DFT results

Ru2Si in Pnma, free-standing 0.61 nm diameter [100] nanowire, 12 atoms per repeat, as Ru8Si4 / r2SCAN meta-GGA / bond deficit of the ideal cut normalised to the bulk bond count (r_cut = 2.94 Å) 40 % / fraction of atoms with CN < CN_bulk in the ideal bulk-truncated structure 100 %
hexagonal niobium disilicide (NbSi2) in P6222, #180, freestanding 0.97-nm-diameter nanowire oriented along the [10-10] direction, 42 atoms per unit cell, composition Nb14Si28 / r2SCAN meta-GGA / bond deficit of the ideal cut normalised to the bulk bond count (r_cut = 3.14 Å) 23 % / fraction of atoms with CN < CN_bulk in the ideal bulk-truncated structure 71 %